compound, space group, case, theory, remark, result
AuSn2 intermetallic, R-3m, +0.75% shear deformation between [11-20] and [0001], SOGGA, -, average DOS within approximately ±0.2 eV of the Fermi level 0.494 states/eV per atom; mean carrier speed at the Fermi energy 9.593 10⁵ m/s; E(ε) − E(0) 0.080 meV atom⁻¹; shear stress σs 0.107 GPa
Cu3AsS4, P-43m, +2.4% biaxial strain parallel to (001), PBEsol+D3, -, "average DOS within approximately ±0.2 eV of the Fermi level 0.309 states/eV per atom; E(ε) − E(0) 5.051 meV atom⁻¹; average in-plane normal stress (+ tensile, − compressive) 1.920 GPa"
In3AlNSb3, Amm2, +1.5% shear deformation between [010] and [001], DFT (PBEsol), -, average DOS within approximately ±0.2 eV of the Fermi level 0.260 states/eV per atom; E(ε) − E(0) 0.397 meV atom⁻¹; shear stress σs 0.310 GPa
lead magnesium tin sulfide (Pb2MgSn2S5), R-3m, -, vdW-DF3-opt1, -, average DOS within approximately ±0.2 eV of the Fermi level 0.019 states/eV per atom
Mg4PdGa, I422, -, DFT-LDA, -, average DOS within approximately ±0.2 eV of the Fermi level 0.333 states/eV per atom
Ag2Au3Zn intermetallic, P4/mmm, -, DFT-LDA, -, average DOS within approximately ±0.2 eV of the Fermi level 0.263 states/eV per atom
ZrRuAuZn intermetallic, I-4m2, -, WC, -, average DOS within approximately ±0.2 eV of the Fermi level 0.402 states/eV per atom; mean carrier speed at the Fermi energy 5.492 10⁵ m/s
Pt3In intermetallic, P63/mmc, -, r2SCAN+SOC, -, average DOS within approximately ±0.2 eV of the Fermi level 0.778 states/eV per atom; relative energy vs. the Pm-3m polymorph 53.74 meV atom⁻¹
calcium rhodium gallium germanide (CaRh3GaGe), P-6m2, -, MS-PBEl, doubtful, average DOS within approximately ±0.2 eV of the Fermi level 0.552 states/eV per atom
Ag2Zn, I4/mmm, -, HSE12s, -, average DOS within approximately ±0.2 eV of the Fermi level 0.241 states/eV per atom; mean carrier speed at the Fermi energy 13.40 10⁵ m/s
scandium ruthenium phosphide (Sc2RuP), Amm2, -, HSE06 hybrid DFT, -, average DOS within approximately ±0.2 eV of the Fermi level 0.455 states/eV per atom; mean carrier speed at the Fermi energy 3.900 10⁵ m/s
Cd3SnSeTe3, P4/mmm, -, DFT (PBEsol), -, average DOS within approximately ±0.2 eV of the Fermi level 0.236 states/eV per atom; shear modulus (VRH average) 24.08 GPa; Hill-averaged Young's modulus 63.09 GPa; stiffness matrix element C11 83.05 GPa; stiffness matrix element C12 50.72 GPa; stiffness matrix element C13 29.21 GPa
ScZn2Al, P4/mmm, on the lattice of ScZn2Ga, OFR2, -, average DOS within approximately ±0.2 eV of the Fermi level 0.591 states/eV per atom; mean carrier speed at the Fermi energy 5.563 10⁵ m/s
tantalum titanium silicide (TaTiSi2), Pmn21, keeping the ZrTiSi2 lattice, HISS, -, average DOS within approximately ±0.2 eV of the Fermi level 0.405 states/eV per atom
barium arsenide (Ba2As), I4/mmm, +1.5% biaxial strain parallel to (100), r2SCAN meta-GGA, -, "average DOS within approximately ±0.2 eV of the Fermi level 0.530 states/eV per atom; E(ε) − E(0) 3.630 meV atom⁻¹; average in-plane normal stress (+ tensile, − compressive) 1.028 GPa"
Sc6Al2CN, Fm-3m, "+2.4% uniaxial strain along [111], other dimensions held", DFT (PBEsol), -, "average DOS within approximately ±0.2 eV of the Fermi level 0.340 states/eV per atom; E(ε) − E(0) 6.801 meV atom⁻¹; σ (uniaxial, tension positive) 5.144 GPa"